amorphous In-Ga-O with In:Ga = 2:1, O atom (bonded to 3 In and 1 Ga; 2.50 Å from the defect) at an O vacancy holding two H (charge 0; as two H on metals; the missing O was bonded to 4 In; nearest metals In at 2.2 Å, In at 2.2 Å, In at 2.3 Å, In at 2.4 Å and Ga at 3.7 Å); HSE06 on r2SCAN geometries (remark: such values missed their lab check; a learned potential made the glass); ¹⁷O NMR quadrupolar coupling parameter C_Q: -2.45 MHz
amorphous In-Ga-Zn oxide (In:Ga:Zn = 3:2:1), O atom (bonded to 2 In and 1 Ga; 3.08 Å from the defect) at an O vacancy (charge +2; the missing O was bonded to 3 In and 1 Ga; nearest metals In at 2.3 Å, In at 2.4 Å, Ga at 2.4 Å, In at 2.5 Å and Ga at 3.7 Å); LAK on r2SCAN geometries (remark: such values missed their lab check; a learned potential made the glass); ¹⁷O NMR quadrupolar coupling parameter C_Q: 4.92 MHz
amorphous Ga-Zn-O with Ga:Zn = 1:2, O atom (bonded to 1 Ga and 3 Zn; 3.07 Å from the defect) at an O vacancy holding one H (charge -1; as H on metal; the missing O was bonded to 4 Zn; nearest metals Zn at 1.7 Å, Zn at 2.0 Å, Zn at 2.3 Å, Zn at 2.7 Å and Zn at 3.3 Å); DFT-r2SCAN (remark: such values missed their lab check; a learned potential made the glass; it may ionize in a larger cell; metals trap two of the electrons, and in HSE06 such forms are almost never as stable as charge +1; includes a lasting rearrangement of the glass); ¹⁷O NMR quadrupolar coupling parameter C_Q: 1.77 MHz; electric field gradient asymmetry parameter: 0.79
amorphous In-Ga-Zn oxide (In:Ga:Zn = 4:1:1), O atom (bonded to 3 In and 2 Zn; 2.94 Å from the defect) at interstitial H (charge -1; as H on metal; nearest metals Zn at 1.7 Å, In at 1.9 Å, In at 3.1 Å, Zn at 3.2 Å and In at 3.2 Å); DFT-r2SCAN (remark: such values missed their lab check; a learned potential made the glass; usually not the lowest form at this charge); ¹⁷O NMR quadrupolar coupling parameter C_Q: 2.02 MHz; electric field gradient asymmetry parameter: 0.75